Calculated properties

When the interface between Mg$_{3}$Ba and a-HfSiO$_{4}$ is calculated with r2SCAN with HSE06 band edges (remark: a learned potential made the glass; doubtful), the hole barrier is 5.26 eV.
We ran r2SCAN+rVV10 with HSE06 band edges on a film of LiBr(100) [Fm$\bar{3}$m] on Cu$_{2}$HgSiTe$_{4}$(001) [I$\bar{4}$2m] and found that its valence offset (film less substrate) is -2.70 eV and its conduction offset (film less substrate) is 2.74 eV.
When CrO$_{2}$(100) [P4$_{2}$/mnm] on a TiO$_{2}$(100) [P4$_{2}$/mnm] substrate is calculated with r2SCAN+rVV10, the shortest distance across is 1.92 Å and the interface dipole is -0.762 eV.
When BN(0001) [P6$_{3}$/mmc] on a Ba$_{2}$ZrO$_{4}$(001) [I4/mmm] substrate is calculated with r2SCAN+rVV10, the work of separation is 0.401 J/m², the shortest distance across is 3.02 Å and the interface dipole is -0.103 eV.
We ran HSE06 + spin-orbit coupling on the junction between InGaAs (In content 50%) and AlAsSb (Sb content 37.5%) (substrate: InP(001)) and found that its electron barrier from the first layer into the second is 0.775 eV, its hole barrier from the first layer into the second is 0.0960 eV, its calculated first layer's gap is 0.652 eV and its calculated second layer's gap is 1.52 eV.
When PdCu$_{3}$(111) [Pm$\bar{3}$m]/C(111) [Fd$\bar{3}$m] is calculated with r2SCAN+rVV10 with HSE06 band edges (remark: this method failed a lab check: a barrier's change between two metals on one substrate), the electron barrier is 4.48 eV and the hole barrier is 0.829 eV.
We ran r2SCAN+rVV10 on Ti$_{3}$Mo$_{5}$C$_{3}$ (P4/mmm, no. 123) (partner: MgO(001)) and found that its work of adhesion to MgO(001) by r2SCAN+rVV10 is 2.67 J/m².
We ran r2SCAN+rVV10 on FeCo(110) [Pm$\bar{3}$m] on a CaZrO$_{3}$(001) [Pnma] substrate and found that its shortest distance across is 2.03 Å and its interface dipole is 2.20 eV.
When KMgF$_{3}$(110) [Pm$\bar{3}$m] on a GdGaO$_{3}$(001) [Pnma] substrate is calculated with r2SCAN+rVV10, the work of separation is 2.20 J/m², the shortest distance across is 2.03 Å and the interface dipole is -0.186 eV.
We ran r2SCAN+rVV10 on TiSi(001) [Pnma] on a BN(110) [F$\bar{4}$3m] substrate (remark: this method failed a lab check: work of separation) and found that its work of separation is 1.53 J/m².
When YRe$_{4}$P$_{2}$ (P4$_{2}$/mnm, no. 136) is calculated with DFT (r2SCAN), the volume is 15.5 Å³/atom.
We ran HSE06 with r2SCAN's spin-orbit shift on a HfS$_{2}$/PtTe$_{2}$ heterobilayer (remark: unreliable, as it has next to no gap) and found that its calculated lower sheet's gap is 0.646 eV and its calculated upper sheet's gap is 2.01 eV.
We ran r2SCAN+rVV10 on KF(100) [Fm$\bar{3}$m] on a Na$_{3}$AgO$_{2}$(001) [Ibam] substrate and found that its work of separation is 0.596 J/m², its shortest distance across is 2.18 Å and its interface dipole is 0.0530 eV.
When the junction between GaN and AlN (substrate: Al$_{0.1875}$Ga$_{0.8125}$N(0001)) is calculated with HSE06 + spin-orbit coupling, the electron barrier from the first layer into the second is 1.36 eV, the calculated first layer's gap is 3.25 eV and the calculated second layer's gap is 5.18 eV. Measurements on the interface of GaN with AlN (wurtzite) find a conduction band offset of 2 eV (in size, (0001) face).
We ran r2SCAN+rVV10 on CdSe(10$\bar{1}$0) [P6$_{3}$mc] on a ZnAs$_{2}$(100) [P2$_{1}$/c] substrate and found that its work of separation is 0.389 J/m², its shortest distance across is 2.55 Å and its interface dipole is 0.367 eV.
We ran r2SCAN+rVV10 on Co(111) [Fm$\bar{3}$m] on an InF$_{3}$(0001) [R$\bar{3}$c] substrate and found that its shortest distance across is 2.01 Å and its interface dipole is -0.622 eV.
When Ca$_{3}$CdHf$_{4}$O$_{12}$ (R3, no. 146) is calculated with DFT (r2SCAN), the density is 7.05 g/cm³, the energy above competing phases is 27 meV/atom and the cohesive energy is 6.75 eV/atom.
We ran r2SCAN+rVV10 on Fm-3m Ir(111) on Pnma Fe3C(110), fit 2 and found that its work of separation is 4.90 J/m², its shortest distance across is 2.08 Å and its contact potential is 1.09 eV.
When MnTaN (P4/nmm, no. 129) is calculated with DFT (r2SCAN), the bulk modulus is 207 GPa.
We ran DFT (r2SCAN) on MgTaOs$_{2}$ (Fm$\bar{3}$m, no. 225) and found that its formation energy is -0.23 eV/atom.
When ML α-In$_{2}$Se$_{3}$ (octahedral In down) in contact with NbS$_{2}$ is calculated with r2SCAN+rVV10, the unrelaxed work of separation is 0.261 J/m², the spacing is 3.27 Å, the work function of the contact is 6.30 eV and the change of vacuum level on adding the sheet is -1.54 eV.
When a (10$\bar{1}$0)-oriented ZrTa$_{2}$GaC$_{2}$ surface (P6$_{3}$/mmc, no. 194) is calculated with DFT (r2SCAN), the work function is 3.92 eV.
We ran r2SCAN+rVV10 with HSE06 band edges on Fm-3m LiF(100) on F-43m ZnS(110) and found that its valence offset (film less substrate) is -3.80 eV and its conduction offset (film less substrate) is 4.65 eV.
We ran r2SCAN+rVV10 with HSE06 band edges on a film of ZnF$_{2}$(100) [P4$_{2}$/mnm] on Ge(110) [Fd$\bar{3}$m] and found that its valence offset (film less substrate) is -4.97 eV and its conduction offset (film less substrate) is 0.514 eV.
When ZnF$_{2}$(101) [P4$_{2}$/mnm] on a Ga$_{2}$O$_{3}$(100) [C2/m] substrate is calculated with r2SCAN+rVV10, the work of separation is 0.874 J/m², the shortest distance across is 1.93 Å and the interface dipole is 0.804 eV.
When I4/mcm W5Si3(100) on I4/mcm Mo5Si3(100), fit 3 is calculated with r2SCAN+rVV10, the work of separation is 5.72 J/m², the shortest distance across is 2.51 Å and the contact potential is 0.262 eV.
When LaRuSiO (P4/nmm, no. 129) is calculated with DFT-PBEsol, the net magnetic moment is 0.00 μB/atom.
When TiRh3IrAl (P4/mmm) is calculated with DFT (r2SCAN), the volume is 13.8 Å³/atom.
We ran r2SCAN+rVV10 with HSE06 band edges on a film of BaF$_{2}$(110) [Fm$\bar{3}$m] on InAs(110) [F$\bar{4}$3m], coincidence cell 3 and found that its valence offset (film less substrate) is -5.16 eV and its conduction offset (film less substrate) is 3.38 eV.
When In(001) [I4/mmm]/MgTa$_{2}$O$_{6}$(100) [P4$_{2}$/mnm] is calculated with r2SCAN+rVV10 with HSE06 band edges (remark: this method failed a lab check: a barrier's change between two metals on one substrate), the electron barrier is 0.274 eV and the hole barrier is 4.17 eV.
We ran DFT (r2SCAN) on WO$_{3}$ (P31m, no. 157) and found that its density is 6.36 g/cm³, its energy above competing phases is 13 meV/atom and its cohesive energy is 6.42 eV/atom. As measured, WO3 (P21/c) has a cohesive energy of 6.3217 eV per atom (enthalpy of atomisation at 298.15 K). As measured, WO3 (monoclinic, P21/c) has a density of 7.2 g/cm³.
We ran r2SCAN+rVV10 on Fe(100) [Im$\bar{3}$m] on a CaSnO$_{3}$(010) [Pnma] substrate (remark: this method failed a lab check: work of separation) and found that its work of separation is 2.07 J/m².